Computed values

Q: What does DFT (PBEsol) give for V(Ru)⁰ (site 1 of 2) in Ru2Pt5AgAl7 in Cm (45-atom cell)?
A: The density of states within about 0.4 eV of the Fermi level is 0.559 states/eV per atom.